[r2SCAN meta-GGA] amorphous Ga-Zn oxide (Ga:Zn = 1:5), Zn atom (bonded to 4 O; 3.95 Å from the defect) at an O vacancy (charge 0; the missing O was bonded to 4 Zn; nearest metals Zn at 1.5 Å, Zn at 1.7 Å, Zn at 2.0 Å, Zn at 2.1 Å and Zn at 2.8 Å) (remark: not checked against measurements; a learned potential made the glass; with the core hole its sign may differ): initial-state ΔBE(Zn 1s) vs. the Zn mean in the defect-free film = 0.06 eV, Zn 1s binding energy shift in the initial-state approximation, relative to the same atom without the defect = 0.06 eV
[rev-vdW-DF2//r2SCAN+rVV10] initially bare Ru(0001), after adsorbing 11.9 F per nm², reaction F(g) → F(surface), 0.76 nm² cell (remark: r2SCAN+rVV10 missed its lab check): mean energy change of the reaction on going from zero to this coverage = -4.10 eV